## GaN(10-10) surface, d_slab = 5.5 Å
WC results
ionization potential: 5.97 eV
measured: GaN (P63mc): ionisation energy = 7.5 eV (p-type; sum of electron affinity and band gap)

## Zn2Mg3CdSe6 (P3m1)
HSE03 results
remark: doubtful: it includes the strain energy of another functional's geometry
formation energy referenced to the P3m1 phases of CdZn5Se6 and CdMg5Se6: 8.824 meV atom⁻¹

## HfSi (P63/mmc)
DFT-PBE results
density of states within about 0.2 eV of the Fermi energy: 0.325 states/eV per atom

## GaIn2Sc3N6 (C2/m)
DFT-PBEsol results
average ε∞: 9.111
static refractive index n(0) averaged over directions: 3.018

## PbSbO2Br (I4mm), V_Br^0 center, 25-atom supercell
DFT-PBE results
mean outward relaxation of the nearest neighbours around the defect: 0.025 Å
greatest distance moved by any host atom: 0.104 Å

## SnTiPb2O6 (Amm2)
DFT-PBE results
remark: without LO-TO splitting
highest phonon wavenumber at q = 0 (without LO–TO splitting): 753 cm-1

## anatase-type ZrO2(001) surface (I41/amd), d_slab = 10.8 Å
rigid-ion Morse (force field) results
surface energy σ: 1.69 J/m^2
measured: ZrO2 (monoclinic, P21/c): mean surface energy = 2.9 J/m² (surface enthalpy, hydrated surface, averaged over facets, calorimetry on nanoparticles)

## NiPdSi4 (R-3m), V_Ni^0 center, 24-atom supercell
DFT-PBEsol results
density of states within about 0.4 eV of the Fermi energy: 0.324 states/eV per atom

## InGaPAs (Pm), (010) surface, 18.3 Å film
DFT-PBE results
CBM depth below vacuum: 3.90 eV

## ordered GaSe0.625S0.375, 2D form
DFT-PBEsol results
cell parameter a: 3.691 Å
unit-cell parameter b: 12.77 Å
distance between the outermost atomic planes: 4.891 Å

## alpha-Ta, Mn_Ta center, sublattice concentration 1/32
PET-OMat-S (machine-learned potential) results
substitutional energy: -0.04 eV

## L12 Al3Y (Pm-3m), Ca_Y center, 25% Ca doping
AM05 results
density of states within about 0.4 eV of the Fermi energy: 0.321 states/eV per atom

## AlN, (10-10)-oriented film, approx. thickness 14 Å, Sc instead of the outermost Al
DFT-PBE results
CBM depth below vacuum: 1.93 eV

## reidite (ZrSiO4) (I41/a), (001) surface, 10.6 Å film
HSE06@PBE results
CBM depth below vacuum: 2.58 eV

## Co2Ta3Nb3S12 (P321)
DFT-PBE results
remark: doubtful: it includes the strain energy of another functional's geometry
formation energy referenced to the P6322 phases of CoTa3S6 and CoNb3S6: -0.493 meV atom⁻¹

## IrO2 (P42/mnm), V_Ir^0 center, 24-atom supercell
DFT-r2SCAN results
mean outward relaxation of the nearest neighbours around the defect: 0.104 Å
greatest distance moved by any host atom: 0.144 Å

## Ga3PAs2 (P3m1), V_P^0 center, 24-site supercell, all Δμ = 0 relative to the elemental phases
WC results
remark: doubtful: it includes the strain energy of another functional's geometry
formation energy: 3.07 eV

## ReSTe (F-43m), (001) surface, 10.0 Å film
WC results
remark: doubtful: it includes the strain energy of another functional's geometry
surface energy σ: 0.64 J/m^2

## Ta2WMoAl12 (Pmmm), neutral Al vacancy (site 6 of 6), 32-atom cell
LAK results
remark: doubtful
density of states within about 0.4 eV of the Fermi energy: 0.167 states/eV per atom

## CdSiN2 (R3m), Cu_Cd center, sublattice concentration 1/7
DFT (LDA) results
net spin magnetisation per cell: 1.074 μ_B
largest local magnetic moment (spin contribution): 0.337 μ_B

## ZrHf3S5Se3 (Pm)
r2SCAN+D3(BJ) results
computed largest energy gap near the Fermi level: 0.927 eV
computed energy gap between occupied and unoccupied states: 0.927 eV

## pyrite PdSe2, As_Se center, 12.5% As doping
DFT-PBEsol results
density of states within about 0.4 eV of the Fermi energy: 0.530 states/eV per atom

## MgGeO3 (C2/m), (100) surface, 12.4 Å film
DFT-PBEsol results
ionization potential: 7.91 eV

## WC-type MoP(11-20) surface, d_slab = 9.7 Å
DFT-PBE results
density of states within about 0.2 eV of the Fermi energy: 0.904 states/eV per atom